## α-WSnO4, +2.25% biaxial strain in the (100) plane, other dimensions held
HSE06 results
wavenumber of the lowest-lying optical phonon at the Brillouin zone centre (negative if imaginary): -54.86 cm⁻¹